{"formula": "W(110)/a-Al2O3/W(110) stack with 6.2 additional O atoms per nm²", "case": "interface index 2", "xc": "LAK", "remark": "one small model of the interface; the same calculation in HSE06 failed its lab check", "SBH for electrons at the metal/oxide contact [eV]": 1.25}
{"formula": "stack of monoclinic HfO2(010) between TiN(001) electrodes with 3.7 more O per nm²", "case": "interface index 1", "xc": "r2SCAN meta-GGA", "remark": "one small model of the interface; the same calculation in HSE06 failed its lab check", "SBH for electrons at the metal/oxide contact [eV]": 1.71}
{"formula": "stack of monoclinic HfO2(010) between W(110) electrodes", "case": "interface index 1", "xc": "r2SCAN meta-GGA", "remark": "one small model of the interface; the same calculation in HSE06 failed its lab check", "SBH for electrons at the metal/oxide contact [eV]": 1.04}
{"formula": "a stack of orthorhombic Hf0.5Zr0.5O2 between TiN(111) electrodes", "case": "interface 2", "xc": "LAK", "remark": "one small model of the interface; the same calculation in HSE06 failed its lab check", "SBH for electrons at the metal/oxide contact [eV]": 0.54}
{"formula": "a stack of amorphous Al2O3 between TaN(001) electrodes", "case": "interface 2", "xc": "HSE06 hybrid DFT", "remark": "one small model of the interface; this method failed its lab check", "SBH for electrons at the metal/oxide contact [eV]": 0.92}
{"formula": "Pt(111)/amorphous ZrO2/Pt(111) MIM structure", "case": "interface index 1", "xc": "GGA-PBEsol", "remark": "one small model of the interface; the same calculation in HSE06 failed its lab check", "SBH for electrons at the metal/oxide contact [eV]": 2.12}
{"formula": "TiN(001)/a-Al2O3/TiN(001) stack", "case": "interface index 2", "xc": "LAK", "remark": "one small model of the interface; the same calculation in HSE06 failed its lab check", "SBH for electrons at the metal/oxide contact [eV]": 0.75}
{"formula": "stack of amorphous HfO2 and amorphous SiO2 between TiN(001) electrodes with 1.7 more O per nm²", "case": "interface 1 (with the amorphous HfO2)", "xc": "HSE06 hybrid DFT", "remark": "one small model of the interface; this method failed its lab check", "SBH for electrons at the metal/oxide contact [eV]": 1.38}